First-principles data

Formula  System  Theory  Remark  Parent-crystal ΔE vs. bulk monoclinic (P21/c) [meV per cation]
a free-standing (001) film of 6 cation layers cut from tetragonal (P42/nmc) HfO2  indexed on a 3.6 × 3.6 × 5.2 Å cell, in-plane lattice relaxed, with areas as cut, bare  r2SCAN+rVV10  not checked against measurements  127.8